When an O atom (bonded to 1 In and 3 Zn at 1.96 to 2.13 Å) in amorphous InGaZnO4 (cooled at 3 K/ps) (defect-free, quenched sample 7) is calculated with r2SCAN with semicore states (remark: such values missed their lab check; a learned potential made the glass), the quadrupole coupling C_Q of ¹⁷O is -2.12 MHz.